Relaxed structures from a DFT study of As on In's site at the In core of the 30° Shockley partial in InP (F-43m)

They can include metastable forms and reference structures, such as a clean host or a free molecule. Learned potentials proposed many of the starting structures, and made any amorphous part.

The defect in the perfect supercell (AsIn287P288, charge +2), relaxed in r2SCAN:
576
Lattice="21.7031 -20.4618 0 21.7031 20.4618 0 0 0 16.707" pbc="T T T"
P 21.704 -17.901 -0.001
In 24.118 -17.049 -0.001
P 16.881 -14.498 -0.001
P 24.118 -14.491 -0.001
In 19.293 -13.641 -0.001
In 26.529 -13.64 0
P 12.058 -11.087 0
P 19.294 -11.084 -0.001
In 14.47 -10.232 0
In 21.703 -10.229 -0.001
In 28.942 -10.233 0.005
P 14.47 -7.675 0
P 21.708 -7.671 -0.001
In 9.646 -6.824 0
In 16.881 -6.821 0
In 24.117 -6.818 -0.001
In 31.377 -6.785 0.04
P 9.645 -4.266 0
P 16.879 -4.263 0
P 24.111 -4.261 0
P 31.33 -4.25 -0.002
P 38.594 -4.248 0.016
In 4.828 -3.411 0
In 12.057 -3.414 0
In 19.288 -3.408 0
In 26.514 -3.402 0.003
In 33.736 -3.449 0.042
P 4.823 -0.853 0
P 12.056 -0.855 0
P 19.289 -0.849 0.001
P 26.521 -0.849 0
P 40.995 -0.847 0.001
In 0.007 0.007 -0.001
In 7.235 -0.003 -0.001
In 14.467 -0.006 0
In 21.699 0.001 0.001
In 28.926 0.008 0.003
In 36.177 -0.003 0.005
P 7.232 2.557 0
P 14.468 2.556 0.001
P 21.701 2.56 0.001
P 28.936 2.56 0
In 9.643 3.402 -0.001
In 16.879 3.406 0.003
In 24.113 3.411 0.001
In 31.349 3.406 -0.001
In 38.585 3.409 0
P 9.641 5.967 0.001
P 16.881 5.971 0.004
P 24.115 5.968 0.001
P 31.351 5.961 -0.001
In 12.053 6.789 0.003
In 19.298 6.812 0.001
In 26.527 6.821 0.001
In 33.762 6.819 -0.001
P 12.047 9.364 0.016
P 19.298 9.374 0.004
P 26.526 9.378 0.001
In 21.714 10.227 0.001
In 28.94 10.228 0
P 21.701 12.786 0.004
P 28.935 12.785 0.001
In 24.12 13.642 0.002
P 24.116 16.199 0.001
In 19.32 17.066 0.003
In 20.503 -17.046 2.089
P 20.5 -14.49 2.087
P 27.728 -14.497 2.089
In 15.676 -13.641 2.087
In 22.912 -13.638 2.088
P 15.677 -11.085 2.087
P 22.914 -11.081 2.086
P 30.136 -11.092 2.093
In 10.853 -10.233 2.088
In 18.087 -10.23 2.087
In 25.323 -10.23 2.087
P 10.851 -7.676 2.089
P 18.089 -7.673 2.088
P 25.342 -7.671 2.079
P 32.547 -7.69 2.104
In 13.263 -6.823 2.089
In 20.499 -6.818 2.088
In 27.752 -6.818 2.079
In 34.916 -6.785 2.094
P 6.028 -4.266 2.089
P 13.262 -4.265 2.089
P 20.495 -4.26 2.089
P 27.729 -4.264 2.085
P 34.98 -4.25 2.104
In 8.441 -3.414 2.088
In 15.673 -3.412 2.089
In 22.903 -3.407 2.089
In 30.125 -3.397 2.106
In 37.394 -3.387 2.108
P 1.204 -0.853 2.087
P 8.439 -0.854 2.088
P 15.673 -0.853 2.089
P 22.906 -0.85 2.09
P 30.144 -0.85 2.085
P 37.384 -0.843 2.093
In 3.619 -0.001 2.088
In 10.851 -0.004 2.088
In 18.083 0.001 2.09
In 25.314 0.004 2.091
In 32.561 -0.02 2.078
In 39.8 0.012 2.093
P 32.563 2.537 2.079
P 3.615 2.556 2.088
P 10.85 2.557 2.087
P 18.084 2.563 2.091
P 25.319 2.56 2.09
P 39.792 2.563 2.089
In 6.026 3.405 2.089
In 13.262 3.402 2.089
In 20.497 3.409 2.09
In 27.729 3.413 2.089
In 34.968 3.409 2.087
P 13.262 5.968 2.091
P 20.497 5.969 2.092
P 27.732 5.968 2.089
P 34.969 5.963 2.086
In 8.433 6.807 2.093
In 15.663 6.838 2.075
In 22.911 6.819 2.09
In 30.145 6.817 2.088
P 15.656 9.422 2.065
P 22.908 9.378 2.092
P 30.144 9.374 2.089
In 10.835 10.209 2.108
In 18.086 10.231 2.08
In 25.323 10.23 2.09
P 18.039 12.792 2.065
P 25.316 12.787 2.091
In 20.477 13.645 2.075
In 27.732 13.638 2.09
P 20.497 16.199 2.091
In 22.916 17.053 2.089
P 14.464 12.792 4.147
P 21.704 -17.902 4.177
In 24.116 -17.051 4.177
P 16.883 -14.49 4.176
P 24.113 -14.494 4.177
In 19.295 -13.637 4.176
In 26.522 -13.646 4.178
P 12.06 -11.087 4.176
P 19.296 -11.081 4.176
P 26.523 -11.086 4.177
In 14.471 -10.231 4.176
In 21.706 -10.228 4.175
In 28.928 -10.237 4.182
P 14.472 -7.674 4.177
P 21.713 -7.671 4.173
P 28.937 -7.678 4.177
In 9.644 -6.824 4.178
In 16.884 -6.82 4.177
In 24.124 -6.819 4.17
In 31.334 -6.815 4.195
P 9.645 -4.266 4.177
P 16.88 -4.262 4.177
P 24.114 -4.263 4.175
P 31.349 -4.262 4.179
P 38.59 -4.257 4.183
In 4.825 -3.414 4.176
In 12.057 -3.414 4.177
In 19.289 -3.407 4.178
In 26.52 -3.408 4.178
In 33.751 -3.398 4.196
P 4.821 -0.856 4.176
P 12.056 -0.854 4.176
P 26.528 -0.853 4.175
P 33.766 -0.85 4.177
P 19.289 -0.847 4.18
P 40.999 -0.847 4.178
In 0.007 0.005 4.177
In 7.234 -0.006 4.176
In 14.467 -0.003 4.176
In 21.7 0.002 4.179
In 28.935 0.005 4.178
In 36.175 0.012 4.182
P 7.231 2.553 4.176
P 14.467 2.559 4.177
P 21.701 2.561 4.18
P 28.94 2.558 4.175
P 36.176 2.563 4.177
In 9.642 3.4 4.177
In 16.873 3.422 4.173
In 24.113 3.412 4.179
In 31.354 3.401 4.17
In 38.588 3.418 4.177
P 9.641 5.961 4.178
P 16.868 5.991 4.168
P 24.113 5.969 4.18
P 31.354 5.958 4.173
In 12.05 6.806 4.18
In 19.287 6.824 4.174
In 26.527 6.821 4.178
In 33.764 6.819 4.175
P 12.054 9.369 4.183
P 19.28 9.386 4.173
P 26.524 9.378 4.179
In 14.456 10.23 4.177
In 21.699 10.233 4.174
In 28.939 10.226 4.178
P 21.678 12.791 4.168
P 28.933 12.784 4.179
In 24.102 13.641 4.172
In 16.876 13.653 4.177
P 24.112 16.197 4.177
In 19.303 17.063 4.18
In 20.502 -17.046 6.265
P 20.498 -14.491 6.265
P 27.728 -14.498 6.265
In 15.678 -13.637 6.265
In 22.909 -13.64 6.265
P 15.679 -11.081 6.265
P 22.908 -11.083 6.265
P 30.138 -11.091 6.265
In 10.854 -10.234 6.265
In 18.09 -10.228 6.265
In 25.316 -10.233 6.265
P 10.852 -7.677 6.265
P 18.095 -7.671 6.265
P 25.321 -7.675 6.265
P 32.558 -7.681 6.265
In 13.264 -6.822 6.265
In 20.506 -6.819 6.265
In 27.724 -6.819 6.265
In 34.96 -6.816 6.265
P 6.026 -4.267 6.265
P 13.263 -4.264 6.265
P 20.498 -4.261 6.265
P 27.73 -4.263 6.265
P 34.975 -4.264 6.265
In 8.439 -3.416 6.265
In 15.673 -3.411 6.265
In 22.907 -3.41 6.265
In 30.133 -3.403 6.265
In 37.383 -3.395 6.265
P 1.207 -0.852 6.265
P 8.437 -0.857 6.265
P 15.673 -0.851 6.265
P 22.91 -0.852 6.265
P 30.145 -0.851 6.265
P 37.383 -0.845 6.265
In 3.621 -0.001 6.265
In 10.849 -0.007 6.265
In 18.08 0.011 6.265
In 25.32 0.001 6.265
In 32.552 0.008 6.265
In 39.797 0.011 6.265
P 3.616 2.556 6.265
P 10.849 2.553 6.265
P 18.077 2.575 6.265
P 25.323 2.557 6.265
P 32.56 2.558 6.265
P 39.792 2.563 6.265
In 6.027 3.404 6.265
In 13.259 3.402 6.265
In 20.492 3.415 6.265
In 27.733 3.411 6.265
In 34.969 3.417 6.265
P 13.261 5.964 6.265
P 20.489 5.977 6.265
P 27.734 5.966 6.265
P 34.97 5.97 6.265
In 8.433 6.81 6.265
In 15.667 6.824 6.265
In 22.905 6.823 6.265
In 30.149 6.811 6.265
P 15.666 9.389 6.265
P 22.899 9.383 6.265
P 30.146 9.369 6.265
In 10.839 10.221 6.265
In 18.081 10.234 6.265
In 25.316 10.231 6.265
P 18.073 12.792 6.265
P 25.302 12.789 6.265
In 20.492 13.646 6.265
In 27.722 13.637 6.265
P 20.499 16.201 6.265
In 22.915 17.055 6.265
In 28.928 -10.237 8.348
In 31.334 -6.815 8.335
P 38.59 -4.258 8.348
In 33.751 -3.398 8.335
In 36.176 0.012 8.348
P 12.054 9.369 8.347
In 19.303 17.063 8.35
P 21.704 -17.902 8.353
In 24.116 -17.051 8.353
P 16.883 -14.49 8.354
P 24.113 -14.494 8.353
In 19.295 -13.637 8.354
In 26.522 -13.645 8.352
P 12.06 -11.087 8.354
P 19.296 -11.081 8.354
P 26.523 -11.086 8.353
In 14.471 -10.231 8.354
In 21.706 -10.228 8.355
P 14.472 -7.674 8.353
P 21.713 -7.671 8.357
P 28.937 -7.678 8.353
In 9.644 -6.824 8.352
In 16.883 -6.821 8.353
In 24.124 -6.819 8.36
P 9.645 -4.266 8.353
P 16.88 -4.262 8.353
P 24.114 -4.263 8.355
P 31.349 -4.262 8.351
In 4.825 -3.414 8.354
In 12.057 -3.414 8.353
In 19.289 -3.407 8.352
In 26.52 -3.408 8.352
P 4.821 -0.856 8.354
P 12.056 -0.854 8.354
P 26.528 -0.853 8.355
P 33.766 -0.85 8.353
P 19.289 -0.847 8.35
P 40.999 -0.847 8.352
In 0.007 0.005 8.353
In 7.234 -0.006 8.354
In 14.467 -0.003 8.354
In 21.7 0.002 8.351
In 28.935 0.005 8.352
P 7.231 2.553 8.354
P 14.467 2.559 8.353
P 21.701 2.561 8.35
P 28.94 2.558 8.355
P 36.176 2.563 8.353
In 9.642 3.4 8.353
In 16.873 3.422 8.357
In 24.113 3.412 8.351
In 31.354 3.402 8.36
In 38.588 3.418 8.353
P 9.641 5.961 8.352
P 16.868 5.991 8.362
P 24.113 5.969 8.351
P 31.354 5.958 8.357
In 12.05 6.806 8.35
In 19.287 6.824 8.356
In 26.527 6.821 8.352
In 33.764 6.819 8.355
P 19.28 9.386 8.357
P 26.524 9.378 8.351
In 14.456 10.23 8.353
In 21.699 10.233 8.356
In 28.939 10.226 8.351
P 14.464 12.792 8.383
P 21.678 12.791 8.362
P 28.933 12.784 8.351
In 24.102 13.641 8.358
In 16.877 13.653 8.353
P 24.112 16.197 8.353
In 20.503 -17.046 10.441
P 20.5 -14.49 10.442
P 27.728 -14.497 10.441
In 15.677 -13.641 10.443
In 22.912 -13.638 10.442
P 15.677 -11.085 10.443
P 22.914 -11.08 10.444
P 30.136 -11.092 10.437
In 10.853 -10.233 10.441
In 18.087 -10.23 10.442
In 25.323 -10.23 10.443
P 10.851 -7.676 10.441
P 18.089 -7.673 10.442
P 32.547 -7.69 10.426
In 13.263 -6.823 10.441
In 20.499 -6.818 10.442
In 34.916 -6.785 10.437
P 6.028 -4.266 10.441
P 13.262 -4.265 10.441
P 20.495 -4.26 10.441
P 27.729 -4.264 10.445
P 34.98 -4.25 10.426
In 8.441 -3.414 10.442
In 15.673 -3.412 10.441
In 22.903 -3.407 10.441
In 30.125 -3.397 10.424
In 37.394 -3.387 10.422
P 1.204 -0.853 10.443
P 8.439 -0.854 10.442
P 15.673 -0.853 10.441
P 22.906 -0.85 10.44
P 30.144 -0.849 10.445
P 37.384 -0.843 10.437
In 3.619 -0.001 10.442
In 10.851 -0.005 10.442
In 18.083 0.001 10.44
In 25.314 0.004 10.439
In 39.8 0.012 10.437
P 3.615 2.556 10.442
P 10.85 2.557 10.443
P 18.084 2.563 10.439
P 25.319 2.56 10.44
P 39.792 2.563 10.441
In 6.026 3.405 10.441
In 13.262 3.402 10.441
In 20.497 3.409 10.44
In 27.729 3.413 10.441
In 34.968 3.409 10.443
P 13.262 5.968 10.439
P 20.497 5.969 10.438
P 27.732 5.968 10.441
P 34.969 5.963 10.444
In 8.433 6.807 10.437
In 22.911 6.819 10.44
In 30.145 6.817 10.442
P 22.908 9.378 10.438
P 30.144 9.374 10.441
In 10.835 10.209 10.422
In 18.086 10.231 10.45
In 25.323 10.23 10.44
P 25.316 12.787 10.439
In 27.732 13.638 10.44
P 20.497 16.199 10.439
In 22.916 17.053 10.441
P 25.342 -7.671 10.451
In 27.753 -6.818 10.451
In 32.561 -0.02 10.452
P 32.563 2.537 10.451
In 15.663 6.838 10.455
P 15.656 9.422 10.465
P 18.038 12.792 10.465
In 20.477 13.645 10.455
P 21.704 -17.901 12.531
In 24.118 -17.049 12.531
P 16.881 -14.498 12.531
P 24.118 -14.49 12.531
In 19.293 -13.641 12.531
In 26.529 -13.64 12.53
P 12.058 -11.087 12.53
P 19.294 -11.084 12.531
P 26.535 -11.079 12.533
In 14.47 -10.232 12.53
In 21.703 -10.229 12.531
In 28.942 -10.233 12.525
P 14.47 -7.675 12.53
P 21.709 -7.671 12.531
In 9.646 -6.824 12.53
In 16.881 -6.821 12.53
In 24.117 -6.818 12.531
In 31.377 -6.785 12.49
P 9.645 -4.266 12.53
P 16.879 -4.263 12.53
P 24.111 -4.261 12.53
P 31.331 -4.25 12.532
P 38.594 -4.248 12.514
In 4.828 -3.411 12.53
In 12.057 -3.414 12.53
In 19.288 -3.408 12.53
In 26.514 -3.402 12.527
In 33.737 -3.449 12.49
P 4.823 -0.853 12.53
P 12.056 -0.855 12.53
P 19.289 -0.849 12.529
P 26.521 -0.849 12.53
P 40.995 -0.847 12.529
In 0.007 0.007 12.531
In 7.235 -0.003 12.531
In 14.467 -0.006 12.53
In 21.699 0.001 12.529
In 28.926 0.008 12.527
In 36.177 -0.003 12.525
P 36.173 2.548 12.533
P 7.232 2.557 12.53
P 14.468 2.556 12.529
P 21.701 2.56 12.529
P 28.936 2.56 12.53
In 9.643 3.402 12.531
In 16.879 3.406 12.527
In 24.113 3.411 12.529
In 31.349 3.406 12.53
In 38.585 3.409 12.53
P 9.641 5.967 12.529
P 16.881 5.971 12.526
P 24.115 5.968 12.529
P 31.351 5.961 12.53
In 12.053 6.789 12.527
In 19.298 6.812 12.529
In 26.527 6.821 12.529
In 33.762 6.819 12.53
P 12.047 9.364 12.514
P 19.298 9.374 12.526
P 26.526 9.378 12.529
In 21.714 10.227 12.529
In 28.94 10.228 12.53
P 21.701 12.786 12.526
P 28.935 12.785 12.529
In 24.12 13.642 12.528
P 24.115 16.199 12.53
In 19.32 17.066 12.527
P 28.984 -7.673 12.554
P 33.776 -0.896 12.554
In 14.441 10.198 12.576
In 16.901 13.678 12.575
P 14.385 12.848 12.672
In 20.493 -17.058 14.618
P 20.495 -14.5 14.618
P 27.746 -14.477 14.618
In 15.676 -13.641 14.618
In 22.907 -13.643 14.618
P 15.676 -11.085 14.618
P 22.911 -11.084 14.618
P 30.174 -11.044 14.618
In 10.853 -10.233 14.618
In 18.087 -10.23 14.618
In 25.32 -10.231 14.618
P 10.851 -7.676 14.618
P 18.088 -7.673 14.618
P 25.331 -7.673 14.618
P 32.722 -7.615 14.618
In 13.263 -6.823 14.618
In 20.498 -6.818 14.618
In 27.733 -6.812 14.618
As 34.966 -6.819 14.618
P 34.967 -4.439 14.619
P 6.028 -4.266 14.619
P 13.262 -4.265 14.618
P 20.495 -4.26 14.618
P 27.722 -4.259 14.618
In 8.442 -3.414 14.618
In 15.673 -3.412 14.618
In 22.902 -3.407 14.618
In 30.114 -3.39 14.618
In 37.427 -3.446 14.619
P 8.439 -0.855 14.619
P 15.673 -0.853 14.619
P 22.905 -0.85 14.618
P 37.352 -0.894 14.619
P 1.21 -0.848 14.619
P 30.137 -0.845 14.618
In 3.625 0.006 14.618
In 10.851 -0.007 14.618
In 18.083 0.001 14.618
In 25.313 0.004 14.618
In 32.547 -0.005 14.618
In 39.781 -0.018 14.618
P 32.559 2.546 14.618
P 39.78 2.54 14.618
P 3.623 2.565 14.618
P 10.85 2.555 14.619
P 18.083 2.562 14.619
P 25.318 2.56 14.618
In 6.036 3.419 14.618
In 13.262 3.396 14.618
In 20.497 3.407 14.618
In 27.728 3.413 14.618
In 34.967 3.409 14.618
P 13.262 5.963 14.618
P 20.499 5.967 14.618
P 27.732 5.968 14.618
P 34.968 5.963 14.618
In 8.455 6.835 14.618
In 15.678 6.792 14.619
In 22.913 6.818 14.618
In 30.145 6.817 14.618
P 15.694 9.367 14.619
P 22.911 9.377 14.619
P 30.144 9.374 14.618
In 10.902 10.197 14.618
In 18.113 10.213 14.618
In 25.326 10.23 14.618
P 18.104 12.776 14.618
P 25.316 12.788 14.619
In 20.527 13.649 14.619
In 27.733 13.639 14.618
P 20.503 16.202 14.619
In 22.923 17.058 14.619
P 14.385 12.849 16.565
P 26.535 -11.079 16.704
P 28.983 -7.673 16.683
P 33.776 -0.896 16.683
P 36.173 2.548 16.704
In 14.441 10.199 16.661
In 16.901 13.678 16.662
